Computed values

formula & space group & case & theory & result \\
\hline
SnBi$_{2}$Se$_{2}$Te$_{2}$ & R3m & biaxially strained by +0.8% in the (0001) plane & vdW-DF-cx & energy relative to the unstrained cell 0.896 meV/atom; mean in-plane stress, positive in tension 0.541 GPa \\
SrCaSc$_{4}$O$_{8}$ & F$\bar{4}$3m & biaxially strained by +1.5% in the (110) plane & DFT-r2SCAN & energy relative to the unstrained cell 4.397 meV/atom; mean in-plane stress, positive in tension 3.425 GPa \\
wurtzite GaP & P6$_{3}$mc & biaxially strained by +1.2% in the (10$\bar{1}$0) plane & PET-OMAD-S (machine-learned potential) & energy relative to the unstrained cell 2.946 meV/atom; mean in-plane stress, positive in tension 1.902 GPa \\
Mg$_{3}$Cd$_{3}$Se$_{5}$Te & P3m1 & -0.8% axial strain in the [0001] direction & MACE-MPA-0 (machine-learned potential) & energy relative to the unstrained cell 0.307 meV/atom; uniaxial stress, positive in tension -0.412 GPa \\
AgGaSe$_{2}$ & P$\bar{4}$m2 & +0.8% axial strain in the [110] direction & MS0 & energy relative to the unstrained cell 0.283 meV/atom; uniaxial stress, positive in tension 0.356 GPa \\
Na2TaBiO6 & R3 & -0.8% biaxial strain in the (10-10) plane & DFT-PBEsol & energy relative to the unstrained cell 1.222 meV/atom; mean in-plane stress, positive in tension -1.994 GPa \\
4H-ZnS & P6$_{3}$mc & +2.4% axial strain in the [11$\bar{2}$0] direction & PET-OMat-S (machine-learned potential) & energy relative to the unstrained cell 3.332 meV/atom; uniaxial stress, positive in tension 2.157 GPa \\
Bi$_{6}$WO$_{12}$ & R$\bar{3}$ & [1$\bar{1}$00]–[11$\bar{2}$0] shear strain: +3% & DFT-r2SCAN & energy relative to the unstrained cell 1.215 meV/atom; shear stress 0.827 GPa \\